DFT results

r2SCAN+rVV10 run on ScSe3 (P2_1/m), (102) surface finished: electron work function = 5.67 eV
r²SCAN run on AlRu4Ge3 (P4/mmm), (110) surface finished: electron work function = 4.78 eV
r²SCAN run on AlAu3Cu4 (P4/mmm), (112) surface finished: electron work function = 4.95 eV
r²SCAN run on YCa (R-3m), (0001) surface finished: electron work function = 3.36 eV
r²SCAN run on Zr2PbO2 (I4/mmm), (102) surface finished: electron work function = 3.55 eV
r2SCAN+rVV10 run on AuCs4 (Cmmm), (201) surface finished: electron work function = 1.97 eV
r²SCAN run on Mo2NiP (P21/m), (11-2) surface, no spin finished: electron work function = 4.70 eV
GGA-PBEsol run on Sn6PdSr2 (Cmce), (223) surface finished: electron work function = 3.75 eV
r²SCAN run on Zr2Hf3Si4 (P2_1/c), (100) surface finished: electron work function = 4.92 eV
r2SCAN+rVV10 run on full-Heusler VRu2Ge, (211) surface finished: electron work function = 4.38 eV
r²SCAN run on YGa6 (P4/nbm), (100) surface finished: electron work function = 4.08 eV
r²SCAN run on Al6HfLi (P4/mmm), (112) surface finished: electron work function = 4.25 eV
r²SCAN run on CuZrGe2 (P4/nmm), (113) surface finished: electron work function = 4.10 eV
r²SCAN run on Ti4NiC2 (Cmcm), (130) surface, no spin finished: electron work function = 4.10 eV
r2SCAN+rVV10 run on Ga3Ti2Zr3 (P6_3/mcm), (21-31) surface finished: electron work function = 4.09 eV
r²SCAN run on Cu5S4 (I-42m), (101) surface finished: electron work function = 5.96 eV
r²SCAN run on Sm-type Gd, (10-11) surface finished: electron work function = 3.18 eV; vs expt.: Gd (hcp, P63/mmc): work function 3.1 eV
r²SCAN run on Sn5Cu3Sr2 (Ibam), (121) surface finished: electron work function = 3.07 eV
r²SCAN run on Hf2O (Pnnm), (110) surface finished: electron work function = 3.50 eV
GGA-PBEsol run on Al7Mg2 (P-31m), (2-1-11) surface finished: electron work function = 3.94 eV
r2SCAN+rVV10 run on B2 IrSc (Pm-3m), (110) surface finished: electron work function = 4.27 eV
r²SCAN run on Hf2Ge (P-62m), (30-31) surface finished: electron work function = 3.72 eV
r²SCAN run on SnIrZr (P-62m), (30-32) surface finished: electron work function = 4.19 eV
r²SCAN run on Hf3Sn (I4/mmm), (112) surface finished: electron work function = 4.13 eV